First-principles data

r2SCAN predicts that Rh replacing C in TaC (No. 225) (remark: not checked against measurements) has a solution energy (against bulk Rh and diamond) of 4.07 eV. PBEsol on r²SCAN geometries gives an added Ni atom in a-AlN (defect charge +1, E_F at mid-gap, mean over cells (lowest-energy site in each)) (remark: not checked against measurements; a learned potential made the glass) a solution energy (against bulk Ni) of 1.26 eV and a solution energy (against a free Ni atom) of -4.20 eV. RPBE on r²SCAN geometries predicts that V on Zr's site in ZrB2 (P6/mmm) (rich limits set by the pure elements or spontaneous vacancies, ignoring other compounds) (remark: not checked against measurements; may not be converged with the cell's size) has a solution energy (Zr-rich, V from bulk V) of 1.76 eV and a solution energy (B-rich, V from bulk V) of -1.23 eV. PBEsol on r²SCAN geometries predicts that Ca at a substitutional site in Nb (No. 229) (remark: not checked against measurements) has a solution energy (against bulk Ca) of 2.61 eV. PBEsol on r²SCAN geometries predicts that Cu on Si's site in ZrSi2 (Cmcm) (the lowest of the inequivalent sites, rich limits set by the pure elements or spontaneous vacancies, ignoring other compounds) (remark: not checked against measurements) has a solution energy (Zr-rich, Cu from bulk Cu) of -0.85 eV and a solution energy (Si-rich, Cu from bulk Cu) of 0.29 eV. r2SCAN gives Nb replacing Si in RhSi (No. 62) (remark: not checked against measurements) a solution energy (against bulk Nb and bulk Si) of 2.35 eV. RPBE on rescaled r²SCAN geometries predicts that P bound to the N vacancy in TiN (No. 225) (P adjacent to 6 Ti, relative to the defect-free crystal and gas-phase P2, pure N as reservoir for the removed N) (remark: not checked against measurements) has a solution energy (without zero-point energy) of 2.99 eV and a solution energy (with zero-point energy from r2SCAN) of 3.05 eV. r2SCAN gives an added Ga atom in a-Ta₂O₅ (defect charge +1, E_F at mid-gap, mean over cells (lowest-energy site in each)) (remark: not checked against measurements; a learned potential made the glass) a solution energy (against bulk Ga) of -0.51 eV and a solution energy (against a free Ga atom) of -3.35 eV. RPBE on r²SCAN geometries predicts that interstitial Cu in Ta4N3 (I4/mmm) (vacancy-ordered rock-salt structure) (remark: not checked against measurements) has a solution energy (against bulk Cu) of 3.36 eV. r2SCAN gives Y replacing Mo in MoC (No. 187) (chemical potentials bounded by the elemental phases or spontaneous vacancy formation, competing compounds not considered) (remark: not checked against measurements) a solution energy (Mo-rich, Y from bulk Y) of 3.40 eV and a solution energy (C-rich, Y from bulk Y) of 2.97 eV. r2SCAN predicts that Y on Al's site in RhAl (Pm-3m) (remark: not checked against measurements) has a solution energy (against bulk Y and bulk Al) of 1.67 eV. RPBE on r²SCAN geometries gives Sn replacing Ni in Ni₂Al₃ (No. 164) (chemical potentials bounded by the elemental phases or spontaneous vacancy formation, competing compounds not considered) (remark: not checked against measurements) a solution energy (Ni-rich, Sn from bulk Sn) of 2.97 eV and a solution energy (Al-rich, Sn from bulk Sn) of 1.48 eV. optB86b-vdW on r²SCAN geometries gives Ti replacing Si in NiSi₂ (No. 225) (chemical potentials bounded by the elemental phases or spontaneous vacancy formation, competing compounds not considered) (remark: not checked against measurements) a solution energy (Ni-rich, Ti from bulk Ti) of -1.11 eV and a solution energy (Si-rich, Ti from bulk Ti) of -0.62 eV. HSE06 on r²SCAN geometries predicts that an added Ru atom in a-GeO₂ (defect charge -1, E_F at mid-gap, mean over cells (lowest-energy site in each)) (remark: not checked against measurements; a learned potential made the glass) has a solution energy (against a free Ru atom) of -1.42 eV. DD-PBE0 on r²SCAN geometries predicts that an added La atom in a-Si₄O₅N₂ (defect charge +2, E_F at mid-gap, mean over cells (lowest-energy site in each)) (remark: not checked against measurements; a learned potential made the glass; charge or spin leaves the guest in some cells) has a solution energy (against a free La atom) of -5.34 eV. PBE0-D3(BJ) on r²SCAN+rVV10 geometries gives one H2O molecule in non-crystalline Hf₂Si₂O₅N₂ (most stable location in one simulation box, center-to-nearest-atom distance in undisturbed glass: 2.22 Å, shortest contact: H···O 1.61 Å) (remark: not checked against measurements; a learned potential made the glass; bonds of the glass change; for the intact gas, which may also react with the glass) a solution energy (from the free gas, negative if bound) of -1.67 eV.